formula, case, method, remark, quadrupole coupling C_Q of ⁷¹Ga [MHz]
amorphous phase of InGaZnO4 (3 K/ps quench), "Ga atom (bonded to 4 O; 3.03 Å from the defect) (the lower in coupling of 2 such) at an O vacancy (charge +2; the missing O was bonded to 1 In, 1 Ga and 1 Zn; nearest metals Zn at 2.3 Å, Zn at 2.8 Å, Ga at 3.0 Å, Ga at 3.0 Å and In at 3.2 Å)", HSE06 on r2SCAN geometries, such values missed their lab check; a learned potential made the glass, 11.3